{"formula": "3C-SiC", "case": "S incorporated on the C sublattice (SC), defect charge +1, spin moment 1 μB, 1×10²⁰ defects per cm³, phonon-electron scattering not included", "xc": "r2SCAN + T-matrix and Boltzmann transport", "remark": "this method missed its lab check on dopants that give free carriers; the defect's scattering is probably a little low; leaves out scattering by the defect's spin or reorientation; sensitive to a small gap between the defect's levels", "mean phonon-defect scattering rate at 2 THz (force-constant perturbation only) [ns⁻¹]": 0.051, "mean phonon-defect scattering rate at 3 THz (force-constant perturbation only) [ns⁻¹]": 0.30, "mean phonon-defect scattering rate at 4 THz (force-constant perturbation only) [ns⁻¹]": 1.1, "mean phonon-defect scattering rate at 6 THz (force-constant perturbation only) [ns⁻¹]": 11, "mean phonon-defect scattering rate at 8 THz (force-constant perturbation only) [ns⁻¹]": 100, "mean phonon-defect scattering rate at 12 THz (force-constant perturbation only) [ns⁻¹]": 69}
{"formula": "InP", "case": "C incorporated on the In sublattice (CIn), 1×10²⁰ cm⁻³ defects in the -1 charge state, C displaced from the lattice site on relaxation, without phonon–carrier scattering", "xc": "r2SCAN + T-matrix and Boltzmann transport", "remark": "this method missed its lab check on dopants that give free carriers; the defect's scattering is probably a little low; rough, as its electronic state depends on the k-points", "mean phonon-defect scattering rate at 0.5 THz (force-constant perturbation only) [ns⁻¹]": 0.083, "mean phonon-defect scattering rate at 1 THz (force-constant perturbation only) [ns⁻¹]": 2.8, "mean phonon-defect scattering rate at 1.5 THz (force-constant perturbation only) [ns⁻¹]": 49, "mean phonon-defect scattering rate at 2 THz (force-constant perturbation only) [ns⁻¹]": 78, "mean phonon-defect scattering rate at 3 THz (force-constant perturbation only) [ns⁻¹]": 120}
{"formula": "cubic C", "sg": "Fd-3m", "case": "substitutional Y (YC), defect charge +1, concentration 1e20 cm⁻³, carrier-phonon scattering not included", "xc": "r2SCAN + T-matrix and Boltzmann transport", "remark": "this method missed its lab check on dopants that give free carriers; rough, as its electronic state depends on the k-points; rough, as a distortion around the defect is nearly unstable; its structure depends on the supercell's size", "mean phonon-defect scattering rate at 4 THz (force-constant perturbation only) [ns⁻¹]": 940, "mean phonon-defect scattering rate at 6 THz (force-constant perturbation only) [ns⁻¹]": 24, "mean phonon-defect scattering rate at 8 THz (force-constant perturbation only) [ns⁻¹]": 17, "mean phonon-defect scattering rate at 12 THz (force-constant perturbation only) [ns⁻¹]": 62, "mean phonon-defect scattering rate at 16 THz (force-constant perturbation only) [ns⁻¹]": 190, "mean phonon-defect scattering rate at 24 THz (force-constant perturbation only) [ns⁻¹]": 150}
{"formula": "rutile SnO₂", "sg": "P4₂/mnm", "case": "Cl incorporated on the O sublattice (ClO), defect charge +1, concentration 1e20 cm⁻³, carrier-phonon scattering not included", "xc": "HSE06 (partly with r2SCAN force constants) + T-matrix and Boltzmann transport", "remark": "the same calculation in r2SCAN missed its lab check on dopants that give free carriers; the defect's scattering is probably a little low; rough, as an atom is too loosely held to be harmonic", "mean phonon-defect scattering rate at 1.5 THz (force-constant perturbation only) [ns⁻¹]": 2.8, "mean phonon-defect scattering rate at 2 THz (force-constant perturbation only) [ns⁻¹]": 3.0, "mean phonon-defect scattering rate at 3 THz (force-constant perturbation only) [ns⁻¹]": 41, "mean phonon-defect scattering rate at 4 THz (force-constant perturbation only) [ns⁻¹]": 41, "mean phonon-defect scattering rate at 6 THz (force-constant perturbation only) [ns⁻¹]": 59, "mean phonon-defect scattering rate at 8 THz (force-constant perturbation only) [ns⁻¹]": 72}
{"formula": "wurtzite GaN", "sg": "P63mc", "case": "interstitial F, charge +1, no free-carrier scattering, 1e20 defects/cm³", "xc": "r2SCAN + T-matrix and Boltzmann transport", "remark": "this method missed its lab check on dopants that give free carriers; the defect's scattering is probably a little low; rough, as an atom is too loosely held to be harmonic; its structure depends on the supercell's size", "mean phonon-defect scattering rate at 1 THz (force-constant perturbation only) [ns⁻¹]": 0.20, "mean phonon-defect scattering rate at 1.5 THz (force-constant perturbation only) [ns⁻¹]": 1.6, "mean phonon-defect scattering rate at 2 THz (force-constant perturbation only) [ns⁻¹]": 12, "mean phonon-defect scattering rate at 3 THz (force-constant perturbation only) [ns⁻¹]": 74, "mean phonon-defect scattering rate at 4 THz (force-constant perturbation only) [ns⁻¹]": 63, "mean phonon-defect scattering rate at 6 THz (force-constant perturbation only) [ns⁻¹]": 52}
{"formula": "zinc-blende BN", "case": "Mg in an interstitial position (Mgᵢ), 1 × 10²⁰ neutral defects per cubic centimeter", "xc": "HSE06 (partly with r2SCAN force constants) + T-matrix and Boltzmann transport", "remark": "the same calculation in r2SCAN missed its lab check; from a small supercell, whose images affect the defect strongly", "mean phonon-defect scattering rate at 3 THz (force-constant perturbation only) [ns⁻¹]": 1.2, "mean phonon-defect scattering rate at 4 THz (force-constant perturbation only) [ns⁻¹]": 4.4, "mean phonon-defect scattering rate at 6 THz (force-constant perturbation only) [ns⁻¹]": 32, "mean phonon-defect scattering rate at 8 THz (force-constant perturbation only) [ns⁻¹]": 160, "mean phonon-defect scattering rate at 12 THz (force-constant perturbation only) [ns⁻¹]": 260, "mean phonon-defect scattering rate at 16 THz (force-constant perturbation only) [ns⁻¹]": 240}
{"formula": "MgO", "case": "P in an interstitial position (Pᵢ), defect charge -1, concentration 1e20 cm⁻³, carrier-phonon scattering not included", "xc": "r2SCAN + T-matrix and Boltzmann transport", "remark": "this method missed its lab check on dopants that give free carriers; the defect's scattering is probably a little low", "mean phonon-defect scattering rate at 2 THz (force-constant perturbation only) [ns⁻¹]": 17, "mean phonon-defect scattering rate at 3 THz (force-constant perturbation only) [ns⁻¹]": 150, "mean phonon-defect scattering rate at 4 THz (force-constant perturbation only) [ns⁻¹]": 430, "mean phonon-defect scattering rate at 6 THz (force-constant perturbation only) [ns⁻¹]": 450, "mean phonon-defect scattering rate at 8 THz (force-constant perturbation only) [ns⁻¹]": 240, "mean phonon-defect scattering rate at 12 THz (force-constant perturbation only) [ns⁻¹]": 330}
{"formula": "α-Ga2O3", "sg": "R-3c", "case": "Cr on Ga's site, neutral, 3 unpaired electrons, 1e20 defects/cm³", "xc": "r2SCAN + T-matrix and Boltzmann transport", "remark": "this method missed its lab check; leaves out scattering by the defect's spin or reorientation", "mean phonon-defect scattering rate at 1.5 THz (force-constant perturbation only) [ns⁻¹]": 0.11, "mean phonon-defect scattering rate at 2 THz (force-constant perturbation only) [ns⁻¹]": 0.36, "mean phonon-defect scattering rate at 3 THz (force-constant perturbation only) [ns⁻¹]": 1.9, "mean phonon-defect scattering rate at 4 THz (force-constant perturbation only) [ns⁻¹]": 11, "mean phonon-defect scattering rate at 6 THz (force-constant perturbation only) [ns⁻¹]": 16, "mean phonon-defect scattering rate at 8 THz (force-constant perturbation only) [ns⁻¹]": 12}